Co2S3Se3V2 [Pm, #6] (1:1 superlattice) was studied in r2SCAN, where its average distance between S and its 3 nearest neighbours equals 2.294 Å and its average distance between Se and its 3 nearest neighbours equals 2.395 Å.